With GGA-PBEsol, we obtain for Zn2Ge (space group Fd-3m, #227) (at the lattice parameters of Au2Ge) an average nearest-neighbor distance of 2.881 Å and a mean bond length between the Zn site and its 6 nearest neighbours of 2.724 Å.
Calculations on NbWCN (space group Pmm2, #25) with SevenNet-l3i5 (machine-learned potential) yield a formation energy from the elements of -0.46 eV atom⁻¹.
Calculations on CdZnSSe (space group P3m1, #156) (at 6 GPa) with PBE+D3(BJ) yield a volume of 21.8 Å^3/atom.
Calculations on SnSi5C6 (space group P3m1, #156) (-0.8% equibiaxial strain in (0001)) with GFN1-xTB (tight binding) yield a volume of 11.4 Å^3/atom.
Calculations on strontium titanium trioxide (SrTiO3) (space group P4mm, #99) (at 3 GPa) with TASK yield a calculated smallest valence-to-conduction band gap at the same k-point of 3.082 eV. As measured, SrTiO3 (cubic perovskite, Pm-3m) at ambient pressure has a smallest direct gap of 3.75 eV (Γ-Γ).
Calculations on SiGeO4 (space group P-42_1m, #113) with GGA-PBE yield a volume of 8.9 Å^3/atom.
Calculations on In4HfZrSi2O14 (space group Cm) with HSEsol yield a calculated smallest valence-to-conduction band gap at the same k-point of 4.553 eV.
Calculations on InAl2As3 (space group P3m1, #156) with GGA-PBE yield a length of lattice vector a of 4.155 Å, a c lattice constant of 10.20 Å, a mass density of 4.287 g/cc and an average nearest-neighbor distance of 2.507 Å.
Calculations on TaCo2 (space group Fd-3m, #227) (at the lattice parameters of TaRu2) with GGA-PBE yield an average nearest-neighbor distance of 2.692 Å and a mean bond length between the Co site and its 6 nearest neighbours of 2.546 Å.
With PBE+D3(BJ), we obtain for Bi5SbSe4Te5 (space group Cm) (+1.2% biaxial strain in the (001) plane) a length of lattice vector a of 22.39 Å, a cell length b of 4.312 Å, a c lattice constant of 10.89 Å, a mass density of 7.513 g/cc, an average nearest-neighbor distance of 2.968 Å and a d_min(Sb–first shell) of 2.982 Å.
Calculations on TaTiC2 (space group R-3m, #166) (+2.4% uniaxial strain parallel to [1-100]) with GGA-PBE yield a density of states N(E) averaged over approximately EF ± 0.2 eV of 0.303 states/eV per atom, a mean Fermi velocity ⟨vF⟩ of 6.489 10⁵ m/s, an E(ε) − E(0) of 8.996 meV/atom and a uniaxial stress σ (positive in tension) of 11.36 GPa.
With GGA-PBEsol, we obtain for Sc3BBi (space group Pm-3m, #221) (remark: doubtful: differences from other cells or methods may come from unequal k-meshes, smearings or other settings) a Voigt–Reuss–Hill shear modulus of 66.97 GPa, a Hill-averaged Young's modulus of 158.9 GPa, a second-order elastic constant C11 of 196.0 GPa, a second-order elastic constant C12 of 28.83 GPa, a second-order elastic constant C44 of 57.71 GPa and a Voigt-Reuss-Hill Poisson ratio ν_VRH of 0.187.